Computed values

With PBEsol+SOC, we obtain for Al6Ni3CoTi2 (I4mm) (remark: doubtful: it includes the strain energy of another functional's geometry) an energy of mixing from TiNi2Al3 and TiCo2Al3 in the P4/mmm structure of 8.674 meV/atom.
Calculations on Al6NiCo3Ti2 (I4mm) with PBEsol+SOC (remark: doubtful: it includes the strain energy of another functional's geometry) yield an energy of mixing from TiNi2Al3 and TiCo2Al3 in the P4/mmm structure of 6.693 meV/atom.